4H-SiC (P63mc, No. 186), Ba_Si, Wyckoff 2a site, 4-fold coordinated by C, mean neighbour distance 1.88 Å by DD-RSH-CAM -> FWHM at 300 K of the luminescence from electron capture by a centre of charge 0 0.43 eV